First-principles data

r2SCAN meta-GGA predicts that LiTcO4 (Cmcm) (remark: without LO-TO splitting) has a highest zone-center phonon frequency of 974 cm-1.

r2SCAN+rVV10 gives MgSe2C2N2 (C2/m, no. 12) (remark: without LO-TO splitting) a highest zone-center phonon frequency of 2184 cm-1.

r2SCAN meta-GGA gives SnPbLi2S4 (I-42m, no. 121) (remark: without LO-TO splitting) a highest zone-center phonon frequency of 369 cm-1.

HSE06 hybrid DFT predicts that Mg7H10F4 (C2/m, no. 12) (remark: without LO-TO splitting) has a highest zone-center phonon frequency of 1251 cm-1.

HSE06 hybrid DFT gives ordered K1.5Na0.5MoO4 (P-3m1, no. 164) (remark: without LO-TO splitting) a highest zone-center phonon frequency of 955 cm-1.

r2SCAN+rVV10 gives lead chloride iodide (C2/m, no. 12) (remark: without LO-TO splitting) a highest zone-center phonon frequency of 179 cm-1.

r2SCAN+rVV10 predicts that CsPbBiS3 (P3m1) (remark: without LO-TO splitting) has a highest zone-center phonon frequency of 259 cm-1.

r2SCAN meta-GGA gives WNa2S4 (I-42m, no. 121) (remark: without LO-TO splitting) a highest zone-center phonon frequency of 476 cm-1.

r2SCAN+rVV10 predicts that Sn2InTlS4 (C2/m, no. 12) (remark: without LO-TO splitting) has a highest zone-center phonon frequency of 286 cm-1.

r2SCAN meta-GGA predicts that UBaNa2OS4 (P4/m, no. 83) (remark: without LO-TO splitting) has a highest zone-center phonon frequency of 478 cm-1.

r2SCAN+rVV10 predicts that TlSbP2Se6 (P2_1, no. 4) (remark: without LO-TO splitting) has a highest zone-center phonon frequency of 507 cm-1.

r2SCAN meta-GGA gives Ba3Sn2O7 (I4/mmm) (remark: without LO-TO splitting) a highest zone-center phonon frequency of 658 cm-1.

r2SCAN meta-GGA predicts that TaSm3O7 (Ama2, no. 40) (remark: without LO-TO splitting) has a highest zone-center phonon frequency of 859 cm-1.

r2SCAN+rVV10 gives thallium gallium diselenide (I4/mcm, no. 140) (remark: without LO-TO splitting) a highest zone-center phonon frequency of 276 cm-1.

r2SCAN meta-GGA gives TiVN3 (Cc) (remark: without LO-TO splitting) a highest zone-center phonon frequency of 979 cm-1.

r2SCAN+D4 gives YSeBr (Pmmn, no. 59) (remark: without LO-TO splitting) a highest zone-center phonon frequency of 214 cm-1.